First-principles data

Ca₄La₂AlInO₂ in I4/mmm, tetragonal | DFT-HSE06 (remark: doubtful: the cell and its end members may not have kept one structure) | alloy formation enthalpy from the P4/mmm parent compounds Ca₂LaAlO and Ca₂LaInO: 1.077 meV atom⁻¹